Calculated properties

amorphous Ga-Zn oxide (Ga:Zn = 1:1), O atom (bonded to 1 Ga and 3 Zn; 3.04 Å from the defect) at an O vacancy (charge 0; the missing O was bonded to 2 Ga and 1 Zn; nearest metals Ga at 1.5 Å, Ga at 1.7 Å, Zn at 2.5 Å, Ga at 3.5 Å and Ga at 3.8 Å) | r²SCAN (remark: not checked against measurements; a learned potential made the glass; with the core hole its sign may differ) | O 1s binding energy shift without final-state effects, relative to the O average in the defect-free film: 0.41 eV | ΔE_B(O 1s, initial state) with respect to the same site in the defect-free cell: -0.13 eV
amorphous Ga-Zn-O with Ga:Zn = 5:1, O atom (bonded to 3 Ga; 2.83 Å from the defect) at interstitial H (charge +1; as a hydroxyl; nearest metals Ga at 2.4 Å, Zn at 2.6 Å, Ga at 2.6 Å, Zn at 3.1 Å and Ga at 3.1 Å) | r²SCAN (remark: not checked against measurements; a learned potential made the glass; includes a lasting rearrangement of the glass; without the cell's charged background, about 0.2 eV higher per unit of positive charge; with the core hole its sign may differ) | O 1s binding energy shift without final-state effects, relative to the O average in the defect-free film: 0.19 eV | ΔE_B(O 1s, initial state) with respect to the same site in the defect-free cell: 0.13 eV
amorphous phase of In-Ga-Zn-O with 2:3:1 cation stoichiometry, O atom (bonded to 2 Ga and 2 Zn; 3.90 Å from the defect) at interstitial H (charge -1; as H on metal; nearest metals In at 1.8 Å, Zn at 1.9 Å, Ga at 2.3 Å, In at 2.6 Å and In at 3.5 Å) | r²SCAN (remark: not checked against measurements; a learned potential made the glass; usually not the lowest form at this charge; includes a lasting rearrangement of the glass; without the cell's charged background, about 0.2 eV higher per unit of positive charge; with the core hole its sign may differ) | O 1s binding energy shift without final-state effects, relative to the O average in the defect-free film: 0.60 eV | ΔE_B(O 1s, initial state) with respect to the same site in the defect-free cell: -0.06 eV
amorphous phase of In-Ga-Zn-O with 1:4:1 cation stoichiometry, O atom (bonded to 2 In and 1 Ga; 3.35 Å from the defect) at an O vacancy with one H 2.0 Å away (charge -1; as H on metal; the missing O was bonded to 1 In and 2 Ga; the metals nearest to the vacant site are Ga at 1.5 Å, In at 1.6 Å, Ga at 2.3 Å, Ga at 3.3 Å and Zn at 3.6 Å) | r²SCAN (remark: not checked against measurements; a learned potential made the glass; metals trap two of the electrons, and in HSE06 such forms are almost never as stable as charge +1; without the cell's charged background, about 0.2 eV higher per unit of positive charge; with the core hole its sign may differ) | O 1s binding energy shift without final-state effects, relative to the O average in the defect-free film: -0.25 eV | ΔE_B(O 1s, initial state) with respect to the same site in the defect-free cell: -0.33 eV
amorphous In-Ga-O with In:Ga = 2:1, O atom (bonded to 2 In and 1 Ga; to 3 In and 1 Ga without the defect; 1.72 Å from the defect) at interstitial H (charge -1; as a hydroxyl; nearest metals Ga at 2.4 Å, In at 2.6 Å, Ga at 2.8 Å, In at 3.0 Å and In at 3.1 Å) | r²SCAN (remark: not checked against measurements; a learned potential made the glass; metals trap two of the electrons, and in HSE06 such forms are almost never as stable as charge +1; without the cell's charged background, about 0.2 eV higher per unit of positive charge; with the core hole its sign may differ) | O 1s binding energy shift without final-state effects, relative to the O average in the defect-free film: -0.20 eV | ΔE_B(O 1s, initial state) with respect to the same site in the defect-free cell: -0.70 eV
amorphous In-Ga-O with In:Ga = 1:5, O atom (bonded to 3 Ga; to 2 Ga without the defect; 3.54 Å from the defect) at interstitial H (charge -1; as a hydroxyl; nearest metals Ga at 2.5 Å, Ga at 2.6 Å, Ga at 2.8 Å, Ga at 3.0 Å and Ga at 3.2 Å) | r²SCAN (remark: not checked against measurements; a learned potential made the glass; metals trap two of the electrons, and in HSE06 such forms are almost never as stable as charge +1; includes a lasting rearrangement of the glass; without the cell's charged background, about 0.2 eV higher per unit of positive charge; with the core hole its sign may differ) | O 1s binding energy shift without final-state effects, relative to the O average in the defect-free film: -0.55 eV | ΔE_B(O 1s, initial state) with respect to the same site in the defect-free cell: 0.75 eV
amorphous In-Zn-O with In:Zn = 1:2, O atom (bonded to 4 Zn; 2.65 Å from the defect) at an O vacancy (charge +2; the missing O was bonded to 2 In and 2 Zn; nearest metals In at 2.4 Å, In at 2.4 Å, Zn at 2.5 Å, Zn at 2.5 Å and Zn at 2.8 Å) | r²SCAN (remark: not checked against measurements; a learned potential made the glass; includes a lasting rearrangement of the glass; without the cell's charged background, about 0.2 eV higher per unit of positive charge; with the core hole its sign may differ) | O 1s binding energy shift without final-state effects, relative to the O average in the defect-free film: 0.22 eV | ΔE_B(O 1s, initial state) with respect to the same site in the defect-free cell: 0.34 eV